Calculations on Sr6BiFe(BO3)6 (space group R-3) with r2SCAN+U yield a field gradient Vzz (Sr) of -5.65 ×10²¹ V/m², a field gradient's asymmetry (Sr) of 0.79, a quadrupole coupling size (Sr) of 41.6 MHz, a highest NQR line (Sr) of 6.58 MHz, a field gradient Vzz (Bi) of -7.24 ×10²¹ V/m² and a field gradient's asymmetry (Bi) of 0.00. Calculations on YAlH6 (space group R-3m) with r²SCAN yield a nearest neighbours (Al–H) of 1.71 Å and a nearest neighbours (Y–H) of 2.29 Å. Calculations on La3CSb (space group P6_3/mmc) with r2SCAN+rVV10 yield a net magnetic moment of 0.2 μB/atom. With r²SCAN, we obtain for NaAlF4 (space group P21/c) an electron mass (at 17° from the normal to the ab plane) of 0.56 m_e and an electron mass (across that direction) of 0.57 m_e. With r²SCAN, we obtain for SrCa3Mg4Si8O24 (space group P2) an electron mass (at 17° from the normal to the bc plane) of 0.42 m_e, an electron mass (along b) of 0.47 m_e and an electron mass (at 17° from c) of 0.48 m_e. With r2SCAN+rVV10, we obtain for Er5Sb3 (space group P6_3/mcm) a net moment without 4f moments of 0.76 μB per formula unit, a magnetisation without 4f moments of 0.043 T and a spin polarisation at Fermi level percent without 4f moments of -9. Calculations on C7H4FeN3O2S2 (space group P-1) with r2SCAN+rVV10 yield an electrons per atom (filled shells, N 2p) of 3.2, a band centre from the valence band top (filled shells, N 2p) of -5.87 eV, an electrons per atom (filled shells, H 1s) of 0.7, a band centre from the valence band top (filled shells, H 1s) of -5.90 eV, an electrons per atom (filled shells, S 3p) of 4.0 and a band centre from the valence band top (filled shells, S 3p) of -2.99 eV. Calculations on Hf4ZnInC2 (space group P-6m2) with r²SCAN yield an interband ε2 (0.5 eV) of 25, an interband ε2 (0.75 eV) of 31, an interband ε2 (1 eV) of 28, an interband ε2 (1.25 eV) of 20, an interband ε2 (1.5 eV) of 19 and an interband ε2 (2 eV) of 12. With r2SCAN+rVV10, we obtain for Cs2AgSnBr5 (space group Cmc2_1) a formation energy of -1.3 eV/atom. Calculations on Li2PtH2 (space group Immm) with r²SCAN yield an interband ε2 (3 eV) of 0.91 and an interband ε2 (5 eV) of 3.9. Calculations on LuScO2I2 (space group C2/m) with r2SCAN+rVV10 yield a formation energy of -2.9 eV/atom. With r2SCAN+rVV10, we obtain for Rb6AlAs3 (space group P2_1/m) a hole mass (at 7° from the normal to the ab plane) of 1.2 m_e, a hole mass (along b) of 2.3 m_e and a hole mass (at 7° from a) of 2.7 m_e. Calculations on K3IrO5 (space group P3121) with r²SCAN yield an energy above hull of 0.0 meV/atom, a cohesive energy of 3.97 eV/atom, a density of 4.16 g/cm³ and a formation energy with spin-orbit coupling of -1.329 eV/atom. With r2SCAN+rVV10 shifted to the HSE06 gap, we obtain for KNF5 (space group C2/m) a refractive index at 589 nm (along a) of 1.32, a refractive index at 589 nm (along b) of 1.40 and a refractive index at 589 nm (perpendicular to the ab plane) of 1.63. Calculations on alpha-uranyl dihydroxide with r2SCAN+SOC yield a valence spin splitting of 0.00 meV, a valence spin splitting coefficient α of 0.00 eV Å, a conduction spin splitting of 0.00 meV and a conduction spin splitting coefficient α of 0.00 eV Å. With r2SCAN+rVV10, we obtain for LiAgBr3 (space group Cc) a permittivity at 633 nm (ε1) of 0.45 and a permittivity at 633 nm (ε2) of 3.4.